First-principles data

Cl-terminated (-111) surface of monoclinic HfO2 with 9.2 Cl atoms per nm², reaction Hf(SCH3)2* + Cl* + CH3SH(g) → Hf(SCH3)3* + HCl(g) at a top Hf atom (originally bonded to 4 O and 3 Cl), 1.31 nm² cell / HSE06-D3(BJ)//r²SCAN+rVV10 (remark: not checked against measurements; includes the strain of a crowded layer; may include a rearrangement of the surface) / ligand-uptake reaction energy 0.24 eV
CHF3 adsorbed on bare Ni(111), coverage 1.20 per nm², intact / r²SCAN+rVV10 / minimum nonbonded F(ads)···Ni(surf) distance 2.96 Å / largest C-F bond length change upon adsorption -0.006 Å / largest C-H bond length change upon adsorption 0.003 Å
gaseous MnEt(CO)5, name: pentacarbonyl(ethyl)manganese / r²SCAN-D4//ωB97X-D3(BJ) (remark: not checked against measurements) / EA_adiab 0.83 eV / VDE of the anion 2.19 eV
N on O's site near the interface of amorphous HfO2 on amorphous InGaZn4O7, 1.9 Å into the amorphous InGaZn4O7 from interface 2, at a site bonded to 1 Ga + 1 In + 2 Zn / HSE06 (remark: one site in one model; a metastable level; the glass itself may hold the carrier; a nearby site is lower; a lower state of another sort isn't counted; includes a wider rearrangement of the stack; not converged with the cell's size; this method missed its lab check; includes rebonding) / charge transition level above the a-InGaZn4O7 VBM for +3 → +4, at the fixed geometry of the initial charge state 0.26 eV / ionic relaxation energy in charge state +4 after a vertical transition from charge state +3 1.58 eV / mass-weighted structural difference between the equilibrium geometries in charge states +4 and +3 6.7 amu^½ Å
P diffusion along the coherent interface of Rh(111) with Ru(0001), matched at 1:1 surface cells, rotated by 0°, Ru strained by -0.6% and -0.6% / r2SCAN (remark: this method missed its lab check; an idealized interface) / activation energy for diffusion along [-101] (including any defect formation energy) 1.93 eV / activation energy for diffusion along [1-21] (including any defect formation energy) 1.93 eV / change in diffusion activation energy from bulk to boundary (direction of lowest activation energy) -0.14 eV / difference between grain-boundary and bulk activation energies plus segregation energy (lowest-barrier direction) -0.17 eV
intermediate of the Si(OH)F2-GeH3 + HF reaction (SiGe cluster model, Si–Ge cleavage, in water), 3 further explicit waters, etchant at 1 mol/L, associative path; at this point: adduct / B3LYP-D4/C-PCM / Si–Ge_LG distance (LG: leaving group) 2.392 Å
zinc-blende TeZn, V_Te-N_Te pair, charge +1, Cs symmetry, local vibrational mode: the 2nd highest of 6 found about its light atoms / HSE06 at r²SCAN's lattice (remark: the structure may be metastable in r2SCAN; further local modes may be missing) / harmonic vibrational frequency (64-site supercell, single k-point) 528 cm⁻¹
hydroxyl-covered monoclinic ZrO2(-111) with a bridging OH density of 4.5 × 10¹⁴ cm⁻², surface Zr atom (bonded to 7 O, and to O of the adsorbate; 1.7 Å below the adsorbate-free surface's top heavy atom) beside intact adsorbed Si(nPr)(OMe)3, coverage 0.75 per nm² / r²SCAN ΔSCF on r²SCAN+rVV10 geometries (remark: its lab check passed, but had no case like this; its calibration, in a metal, may not carry over; a bond of the surface opens; less sure for a transition metal in a compound) / Zr 3d5/2 core ionization energy (relative to the vacuum level of the surface with no adsorbate, calibrated using one experimental peak) 186.43 eV
non-crystalline In-Zn oxide of metal composition In:Zn = 5:1, In atom (bonded to 5 O; 2.58 Å from the defect) at interstitial H (charge +1; as a hydroxyl; nearest metals In at 2.6 Å, In at 2.7 Å, In at 2.8 Å, In at 2.9 Å and In at 3.1 Å) / r2SCAN (remark: not checked against measurements; a learned potential made the glass; without the cell's charged background, about 0.2 eV higher per unit of positive charge; with the core hole its sign may differ) / initial-state indium 1s core-electron binding energy minus its mean value in the film without defects 0.59 eV / defect-induced initial-state shift in the In 1s binding energy of the same atom 0.31 eV
bare GaN(10-10) surface, ordered monolayer of the carboxylic acid C5H10O2 (R-COOH → RCOO* + H*, R = butyl, H* on a surface anion) / optB88-vdW on rev-vdW-DF2 geometries (remark: this kind of calculation missed its lab check) / grafting density giving the lowest per-molecule energy (of 2.43, 3.04 and 4.06) 3.04 molecules/nm²
Ni(CH2CHCH2)2* scission to Ni(CH2CHCH2)(CH2CHCH)* + H* over Ni-terminated δ-phase Ni2Si (100) (lattice axes b < a < c) carrying 6.7 preadsorbed CH3 per nm², 1.05 nm² cell / harmonic transition-state theory on RPBE//rev-vdW-DF2 (remark: the surface itself rearranges; the layer rearranges into a higher form than its reference, and a lower one may exist; getting through the layer probably has a higher barrier; may be too fast, as any rise to the separated fragments isn't counted) / log10(reaction probability per collision from the gas) at 300 °C, site blocking by the layer ignored -26.6
p(2×2) asymmetric-dimer reconstruction of clean Ge(100), surface Ge atom (bonded to 3 Ge, and to O of the adsorbate; 0.6 Å below the adsorbate-free surface's top heavy atom) beside intact adsorbed hexafluoroacetylacetone (enol), coverage 0.78 per nm² / HSE06 ΔSCF on r²SCAN+rVV10 geometries (remark: its lab check passed, but had no case like this; a 3p hole stands in for the 3d one) / Ge 3d5/2 core ionization energy (relative to the vacuum level of the surface with no adsorbate, calibrated using one experimental peak) 34.55 eV / ΔBE(Ge 3d5/2) vs. the substrate peak 0.73 eV